DFT results

HSE06 predicts that an O vacancy with added S near the interface of amorphous HfO2 on amorphous In3GaZn2O8 (0.5 Å into the amorphous In3GaZn2O8 from interface 1) (remark: one site in one model; a metastable level; the glass itself may hold the carrier; includes a wider rearrangement of the stack; this method missed its lab check) has a trap energy E$_T$ − E$_V$ for the +6/+4 transition, with respect to the a-In$_3$GaZn$_2$O$_8$ valence band of 1.94 eV.